According to r²SCAN, LiNbO3-type LiReO3 has a sizes of spin moments (with spin-orbit coupling, Re) of 0.53 μB.
According to r²SCAN, FePt8 in I4/mmm, tetragonal has a sizes of spin moments (with spin-orbit coupling, Fe) of 3.55 μB, a sizes of spin moments (with spin-orbit coupling, Pt) of 0.23 μB and a net spin moment (with spin-orbit coupling) of 5.24 μB per formula unit.
At the r²SCAN+rVV10 level, LaAmI4 in C2/c, monoclinic shows a sizes of spin moments (with spin-orbit coupling, Am) of 6.59 μB.
At the r²SCAN level, Cs2Rb3PuO6 in C2/m, monoclinic shows a sizes of spin moments (with spin-orbit coupling, Pu) of 1.11 μB and a net spin moment (with spin-orbit coupling) of 0.96 μB per formula unit.